Calculated properties

[rVV10] HfZrTaSe6 (P3m1), selenium-site chlorine (Cl_Se) (site 2 of 6), 1 in every 24 substituted: substitution energy = -0.7 eV